{"formula": "IrO₂", "sg": "P4₂/mnm", "case": "migration of the Ti interstitial", "xc": "optB86b-vdW on r2SCAN geometries", "remark": "not checked against measurements; a structure wasn't relaxed in its final electronic state", "migration energy along [001] [eV]": 0.11, "activation energy for migration in three dimensions [eV]": 1.45, "transition-state solution energy of Ti, highest saddle, vs. elemental bulk Ti [eV]": -1.61}
{"formula": "OsAl", "sg": "Pm3̄m", "case": "Ir diffusion via vacancies, substituting for Al, as a complex with a vacant Al site", "xc": "DFT-r2SCAN", "remark": "not checked against measurements; an upper bound; activation energies built on it missed their lab check", "activation energy for migration in three dimensions [eV]": 4.85, "highest saddle-point energy for solute jumps, relative to the most stable solute–vacancy pair [eV]": 2.56}
{"formula": "diffusion of the pair of substitutional Zr and a vacancy on Al sites in bulk L12 Al3Sc", "xc": "DFT-r2SCAN", "remark": "not checked against measurements", "activation barrier for migration [eV]": 1.16}
{"formula": "MoC", "sg": "P-6m2", "case": "Ge migration by the vacancy mechanism, on C's site, paired with a vacancy of C", "xc": "optB86b-vdW on r2SCAN geometries", "remark": "not checked against measurements; activation energies built on it missed their lab check", "in-plane migration barrier, (001) plane [eV]": 2.70, "upper bound on the 3D migration barrier [eV]": 5.06, "highest saddle-point energy for solute jumps, relative to the most stable solute–vacancy pair [eV]": 2.42}
{"formula": "Ti2N", "sg": "P42/mnm", "case": "Nb migration by the vacancy mechanism, on Ti's site, paired with a vacancy of Ti", "xc": "PBEsol on r2SCAN geometries", "remark": "not checked against measurements; activation energies built on it missed their lab check", "activation energy for migration in three dimensions [eV]": 2.84, "highest saddle-point energy for solute jumps, relative to the most stable solute–vacancy pair [eV]": 2.84}
{"formula": "cubic Y₂O₃", "case": "F–vacancy pair moving on the O sublattice, path: the lowest for long-range travel, charge +3", "xc": "DFT-r2SCAN", "remark": "the pair may not be bound; not checked against measurements", "migration energy ΔE_m [eV]": 1.12}
{"formula": "diffusion of the Ta vacancy along the Σ7 (21-30) twin boundary in WC-type TaN", "xc": "DFT-r2SCAN", "remark": "not checked against measurements", "migration energy along [0001] [eV]": 1.60, "migration energy along [45̄10] [eV]": 4.14, "migration barrier along the easiest direction, referenced to bulk [eV]": -0.45, "migration barrier in the easiest direction minus the bulk's, plus the segregation energy [eV]": -0.48}
{"formula": "Al", "sg": "Fm3̄m", "case": "Os diffusion via vacancies, substituting for Al, as a complex with a vacant Al site", "xc": "PBEsol on r2SCAN geometries", "remark": "not checked against measurements", "activation energy for migration in three dimensions [eV]": 2.11, "highest saddle-point energy for solute jumps, relative to the most stable solute–vacancy pair [eV]": 2.11, "solute–vacancy binding energy (positive = attractive) [eV]": -0.05}
{"formula": "TiSi2", "sg": "Cmcm", "case": "Ru migration by the interstitial mechanism, axes a < c < b", "xc": "PBEsol on r2SCAN geometries", "remark": "not checked against measurements", "migration energy along [100] [eV]": 3.23, "upper bound on the migration barrier within the (010) plane [eV]": 3.32, "upper bound on the 3D migration barrier [eV]": 4.51, "transition-state solution energy of Ru, highest saddle, vs. elemental bulk Ru [eV]": 4.40}
{"formula": "TiN", "sg": "Fm3̄m", "case": "Ni diffusion via vacancies, substituting for Ti, as a complex with a vacant Ti site", "xc": "DFT-r2SCAN", "remark": "not checked against measurements; activation energies built on it missed their lab check", "activation energy for migration in three dimensions [eV]": 2.88, "highest saddle-point energy for solute jumps, relative to the most stable solute–vacancy pair [eV]": 0.61}
{"formula": "RhSi", "sg": "Pnma", "case": "migration of the Mo interstitial, cell setting with b < a < c", "xc": "DFT-r2SCAN", "remark": "not checked against measurements", "migration energy along [010] [eV]": 0.88, "activation energy for migration in three dimensions [eV]": 1.38, "transition-state solution energy of Mo, highest saddle, vs. elemental bulk Mo [eV]": 5.13, "true interstitial energy above the ground-state configuration on a host lattice site [eV]": 0.49, "interstitial migration energy E_m along a path that never takes a substitutional site [eV]": 1.13}
{"formula": "IrSi", "sg": "Pnma", "case": "Nb diffusion via vacancies, Ir sublattice, paired with V_Ir, lattice parameters b < a < c", "xc": "PBEsol on r2SCAN geometries", "remark": "not checked against measurements; an upper bound; activation energies built on it missed their lab check", "migration energy along [010] [eV]": 3.02, "upper bound on the migration barrier within the (001) plane [eV]": 3.43, "upper bound on the 3D migration barrier [eV]": 3.69, "highest saddle-point energy for solute jumps, relative to the most stable solute–vacancy pair [eV]": 2.99}
{"formula": "CoSi₂", "sg": "Fm3̄m", "case": "Hf diffusion via vacancies, starting from an Hf_Co–V_Co pair, whose minimum-energy arrangement puts Hf on the Si sublattice", "xc": "PBEsol on r2SCAN geometries", "remark": "not checked against measurements; a structure wasn't relaxed in its final electronic state; an upper bound; activation energies built on it missed their lab check", "activation energy for migration in three dimensions [eV]": 2.89, "highest saddle-point energy for solute jumps, relative to the most stable solute–vacancy pair [eV]": 2.03}
{"formula": "NiSi₂", "sg": "Fm3̄m", "case": "migration of the Ag interstitial", "xc": "PBEsol on r2SCAN geometries", "remark": "not checked against measurements", "activation energy for migration in three dimensions [eV]": 0.94, "transition-state solution energy of Ag, highest saddle, vs. elemental bulk Ag [eV]": 4.92}
{"formula": "Mo₂C", "sg": "Pbcn", "case": "Na diffusion via vacancies, substituting for Mo, with an Mo vacancy partner, cell setting a < c < b", "xc": "PBEsol on r2SCAN geometries", "remark": "not checked against measurements; activation energies built on it missed their lab check", "migration energy along [201̄] [eV]": 3.58, "upper bound on the 3D migration barrier [eV]": 3.59, "highest saddle-point energy for solute jumps, relative to the most stable solute–vacancy pair [eV]": 3.45}
{"formula": "ZrC", "sg": "Fm3̄m", "case": "migration of the Zn interstitial", "xc": "optB86b-vdW on r2SCAN geometries", "remark": "not checked against measurements", "activation energy for migration in three dimensions [eV]": 1.48, "transition-state solution energy of Zn, highest saddle, vs. elemental bulk Zn [eV]": 7.23}
{"formula": "diffusion of the pair of substitutional P and a vacancy on Ni sites along the (011) twin boundary in MnP-type NiSi", "xc": "DFT-r2SCAN", "remark": "not checked against measurements; a path might leave an antisite behind", "migration energy along [100] [eV]": 2.27, "migration energy along [011̄] [eV]": 2.11}
{"formula": "diffusion of the interstitial F in bulk CsCl-type RuAl", "xc": "RPBE", "remark": "not checked against measurements", "activation barrier for migration [eV]": 0.10}
{"formula": "RhAl", "sg": "Pm-3m", "case": "Cu migration by the vacancy mechanism, on Rh's site, paired with a vacancy of Rh", "xc": "optB86b-vdW on r2SCAN geometries", "remark": "not checked against measurements; an upper bound; activation energies built on it missed their lab check", "activation energy for migration in three dimensions [eV]": 3.28, "highest saddle-point energy for solute jumps, relative to the most stable solute–vacancy pair [eV]": 2.19}
{"formula": "diffusion of the pair of substitutional As and a vacancy on Si sites along the Σ5 (001) twist grain boundary in diamond-cubic Si", "case": "in the 0 charge state", "xc": "DD-PBE0", "remark": "not checked against measurements; the saddle's electronic state is unsure", "migration energy along [310] [eV]": 2.04, "migration barrier along the easiest direction, referenced to bulk [eV]": 0.94, "migration barrier in the easiest direction minus the bulk's, plus the segregation energy [eV]": -1.04}
{"formula": "Ni₂Al₃", "sg": "P3̄m1", "case": "Mg diffusion via vacancies, starting from an Mg_Ni–V_Ni pair, whose minimum-energy arrangement puts Mg on the Al sublattice", "xc": "optB86b-vdW on r2SCAN geometries", "remark": "not checked against measurements; an upper bound; activation energies built on it missed their lab check", "in-plane migration barrier, (001) plane [eV]": 2.23, "upper bound on the 3D migration barrier [eV]": 2.97, "highest saddle-point energy for solute jumps, relative to the most stable solute–vacancy pair [eV]": 1.45}
{"formula": "NbN", "sg": "P6̄m2", "case": "Sb diffusion via vacancies, substituting for Nb, as a complex with a vacant Nb site", "xc": "optB86b-vdW on r2SCAN geometries", "remark": "not checked against measurements; activation energies built on it missed their lab check", "in-plane migration barrier, (001) plane [eV]": 2.99, "upper bound on the 3D migration barrier [eV]": 3.41, "highest saddle-point energy for solute jumps, relative to the most stable solute–vacancy pair [eV]": 1.46}
{"formula": "RuTi", "sg": "Pm3̄m", "case": "Sc diffusion via vacancies, starting from an Sc_Ru–V_Ru pair, whose minimum-energy arrangement puts Sc on the Ti sublattice", "xc": "RPBE on r2SCAN geometries", "remark": "not checked against measurements; a structure wasn't relaxed in its final electronic state; an upper bound; activation energies built on it missed their lab check", "activation energy for migration in three dimensions [eV]": 4.12, "highest saddle-point energy for solute jumps, relative to the most stable solute–vacancy pair [eV]": 2.66}
{"formula": "CuAu-I ordered In₀.₅Ga₀.₅As", "sg": "P4̄m2", "case": "migration of the Ca interstitial, an ordered alloy, path: the lowest for long-range travel within one plane, charge +2", "xc": "DFT-r2SCAN", "remark": "not checked against measurements", "migration energy ΔE_m [eV]": 1.24}
{"formula": "Mo", "sg": "Im-3m", "case": "Ca migration by the vacancy mechanism, on Mo's site, paired with a vacancy of Mo", "xc": "RPBE on r2SCAN geometries", "remark": "not checked against measurements", "activation energy for migration in three dimensions [eV]": 1.49, "highest saddle-point energy for solute jumps, relative to the most stable solute–vacancy pair [eV]": 0.24, "solute–vacancy binding energy (positive = attractive) [eV]": 0.59}
{"formula": "Ta", "sg": "Im-3m", "case": "Ag migration by the vacancy mechanism, path: the lowest for long-range travel, on Ta's site, paired with a vacancy of Ta", "xc": "DFT-PBEsol", "migration energy ΔE_m [eV]": 1.02}
{"formula": "Ni₃Si", "sg": "Pm3̄m", "case": "migration of the Rh interstitial", "xc": "PBEsol on r2SCAN geometries", "remark": "not checked against measurements", "in-plane migration barrier, (010) plane [eV]": 1.33, "activation energy for migration in three dimensions [eV]": 1.47, "transition-state solution energy of Rh, highest saddle, vs. elemental bulk Rh [eV]": 5.09}
{"formula": "TaC", "sg": "Fm-3m", "case": "Sb migration by the vacancy mechanism, on Ta's site, paired with a vacancy of Ta", "xc": "DFT-r2SCAN", "remark": "not checked against measurements; activation energies built on it missed their lab check", "activation energy for migration in three dimensions [eV]": 5.16, "highest saddle-point energy for solute jumps, relative to the most stable solute–vacancy pair [eV]": 2.57}
{"formula": "zinc-blende ZnS", "case": "Sn–vacancy pair moving on the Zn sublattice, path: the lowest for long-range travel, charge 0", "xc": "DFT-HSE06", "remark": "not checked against measurements", "migration energy ΔE_m [eV]": 1.32}
{"formula": "MoP", "sg": "P6̄m2", "case": "Sn diffusion via vacancies, substituting for P, as a complex with a vacant P site", "xc": "optB86b-vdW on r2SCAN geometries", "remark": "not checked against measurements; activation energies built on it missed their lab check", "in-plane migration barrier, (001) plane [eV]": 2.13, "upper bound on the 3D migration barrier [eV]": 3.97, "highest saddle-point energy for solute jumps, relative to the most stable solute–vacancy pair [eV]": 2.13}
{"formula": "W₂C", "sg": "P3̄1m", "case": "Zr diffusion via vacancies, substituting for W, as a complex with a vacant W site", "xc": "PBEsol on r2SCAN geometries", "remark": "not checked against measurements; activation energies built on it missed their lab check", "in-plane migration barrier, (001) plane [eV]": 3.22, "upper bound on the 3D migration barrier [eV]": 3.32, "highest saddle-point energy for solute jumps, relative to the most stable solute–vacancy pair [eV]": 2.77}
{"formula": "Pd2Si", "sg": "P-62m", "case": "Mn migration by the vacancy mechanism, on Pd's site, paired with a vacancy of Pd", "xc": "DFT-r2SCAN", "remark": "not checked against measurements; activation energies built on it missed their lab check", "in-plane migration barrier, (001) plane [eV]": 1.13, "upper bound on the 3D migration barrier [eV]": 1.36, "highest saddle-point energy for solute jumps, relative to the most stable solute–vacancy pair [eV]": 0.69}